First-principles data

RhGaTe3 (#160) by r2SCAN+rVV10 → calculated least direct gap 0.95 eV
pyrite-type SnO2 (Pa-3) by hybrid DFT (HSE06) → calculated least direct gap 2.79 eV, calculated band gap with spin-orbit coupling 2.68 eV, density 7.61 g/cm³, energy above competing phases 115 meV/atom; vs observed: SnO2 (P42/mnm): band gap = 3.5 eV (approximate), band gap = 3.6 eV (bulk); SnO2 (phase not stated): density = 6950 kg/m³ (tetragonal)